Relaxed structures from a DFT study of Cd on Ga's site next to S on N's site in GaN (P63mc)

They can include metastable forms, forms that only their symmetry keeps from distorting, and reference structures, such as a clean host or a free molecule. Many lattices were held, and may come from another functional. Learned potentials proposed many of the starting structures, and made any amorphous part.

A supercell with the defect (1 Cd, 77 Ga, 77 N and 1 S atoms), relaxed in r2SCAN:
156
Lattice="11.1438 -2.7574 5.1846 -1.592 -8.2721 10.3692 6.3679 -5.5148 -10.3692" pbc="T T T"
N 7.967 -6.435 -8.411
Ga 6.368 -7.355 -7.791
N 6.366 -7.355 -5.846
N 9.568 -7.363 -5.838
N 12.73 -7.331 -5.768
N 4.765 -4.596 -5.838
Ga 6.377 -9.181 -5.184
Ga 9.547 -9.192 -5.167
Ga 7.966 -6.463 -5.246
Ga 4.782 -6.433 -5.2
Ga 11.135 -6.427 -5.168
N 7.956 -6.472 -3.297
N 4.778 -6.449 -3.258
N 3.16 -3.666 -3.259
N 6.326 -3.651 -3.281
N 6.367 -9.193 -3.232
N 9.548 -9.192 -3.218
N 12.735 -9.191 -3.237
N 15.921 -9.19 -3.228
N 11.128 -6.424 -3.214
Ga 7.955 -4.591 -2.92
Ga 4.773 -10.107 -2.593
Ga 7.956 -10.109 -2.586
Ga 11.15 -10.113 -2.597
Ga 14.325 -10.107 -2.597
Ga 6.362 -7.355 -2.605
Ga 9.543 -7.357 -2.589
Ga 12.727 -7.356 -2.597
Ga 15.913 -7.355 -2.599
Ga 4.739 -4.61 -2.624
N 4.534 -4.727 -0.739
S 8.05 -4.643 -0.692
N 6.361 -12.869 -0.634
N 4.756 -10.135 -0.641
N 7.95 -10.102 -0.633
N 11.168 -10.125 -0.645
N 14.335 -10.094 -0.646
N 3.155 -7.395 -0.641
N 6.333 -7.4 -0.644
N 9.582 -7.417 -0.634
N 12.728 -7.351 -0.644
N 11.224 -4.587 -0.634
N 3.185 -1.839 -0.638
Ga 4.768 -11.962 0.008
Ga 11.157 -11.956 -0.007
Ga 7.94 -11.933 0.006
Ga 14.342 -11.922 0.003
Ga 6.335 -9.231 -0.001
Ga 9.582 -9.246 0.001
Ga 12.744 -9.187 -0.002
Ga 4.737 -6.458 -0.001
Ga 11.145 -6.434 0.007
Ga 14.318 -6.43 -0.015
Ga 3.109 -3.698 -0.012
Ga 1.599 -0.919 0.006
Ga 7.958 -6.712 0.101
Cd 6.075 -3.512 0.121
N 9.56 -14.704 1.948
N 11.149 -11.952 1.947
N 3.182 -9.193 1.948
N 6.363 -9.191 1.949
N 1.591 -6.432 1.949
N 3.181 -3.687 1.949
N 4.775 -11.951 1.959
N 7.956 -11.945 1.959
N 14.33 -11.948 1.954
N 9.561 -9.2 1.951
N 12.737 -9.192 1.951
N 7.959 -6.47 2.003
N 4.771 -6.436 1.956
N 11.133 -6.431 1.957
N 9.584 -3.663 2.007
N 6.363 -3.676 2.241
Ga 6.368 -12.869 2.592
Ga 9.557 -12.869 2.579
Ga 12.738 -12.867 2.592
Ga 4.772 -10.107 2.583
Ga 7.961 -10.102 2.579
Ga 11.151 -10.118 2.593
Ga 14.329 -10.11 2.594
Ga 3.178 -7.354 2.589
Ga 6.342 -7.36 2.62
Ga 9.567 -7.372 2.622
Ga 12.73 -7.354 2.59
Ga 1.589 -4.595 2.595
Ga 7.971 -4.603 2.621
Ga 11.171 -4.604 2.625
Ga 3.199 -1.848 2.577
Ga 4.755 -4.613 2.653
Ga 6.373 -1.816 2.654
N 9.561 -12.872 4.53
N 12.727 -12.88 4.545
N 1.621 -10.11 4.533
N 4.784 -10.093 4.529
N 7.966 -10.093 4.524
N 11.137 -10.119 4.544
N 12.666 -7.362 4.538
N 3.182 -7.348 4.541
N 1.593 -4.589 4.547
N 14.318 -15.626 4.567
N 6.368 -12.863 4.554
N 6.357 -7.35 4.56
N 9.536 -7.361 4.561
N 4.753 -4.614 4.601
N 7.979 -4.611 4.577
N 11.149 -4.597 4.567
Ga 4.746 -11.928 5.136
Ga 7.989 -11.927 5.125
Ga 12.73 -14.704 5.207
Ga 11.146 -11.953 5.182
Ga 14.312 -11.968 5.182
Ga 3.193 -9.181 5.176
Ga 6.378 -9.188 5.178
Ga 9.556 -9.194 5.191
Ga 12.728 -9.197 5.178
Ga 1.601 -6.424 5.187
Ga 4.766 -6.444 5.211
Ga 7.952 -6.44 5.201
Ga 11.115 -6.438 5.197
Ga 6.367 -3.681 5.166
Ga 9.554 -3.679 5.196
N 7.994 -11.923 7.073
N 11.146 -11.946 7.135
N 3.171 -9.176 7.115
N 6.389 -9.186 7.118
N 9.559 -9.188 7.142
N 1.589 -6.427 7.138
N 7.96 -6.435 7.148
N 11.141 -6.436 7.142
N 12.731 -14.703 7.152
N 4.777 -6.444 7.156
Ga 9.555 -12.857 7.777
Ga 12.737 -12.865 7.773
Ga 1.603 -10.112 7.776
Ga 4.776 -10.071 7.751
Ga 7.966 -10.103 7.771
Ga 11.149 -10.108 7.776
Ga 6.374 -7.355 7.789
Ga 0.004 -7.349 7.782
Ga 3.177 -7.348 7.784
Ga 9.551 -7.348 7.78
N 4.776 -9.838 9.635
N 7.999 -10.058 9.732
N 11.157 -10.101 9.732
N 3.156 -7.293 9.732
N 6.402 -7.317 9.736
N 9.565 -7.326 9.731
Ga 11.211 -11.938 10.377
Ga 6.38 -9.153 10.374
Ga 3.167 -9.124 10.358
Ga 9.588 -9.143 10.375
Ga 8.207 -11.811 10.474
N 11.152 -11.944 12.328
N 6.371 -9.193 12.331
N 9.555 -9.189 12.327
Ga 7.96 -10.089 12.994
